Simulation summary

- Ti2NiMn3O8 [R-3m]: DFT (LDA) (remark: not the ground state; doubtful: it includes the strain energy of another functional's geometry) alloy formation enthalpy from the Fd-3m parent compounds Ni2TiO4 and Mn2TiO4 29.70 meV per atom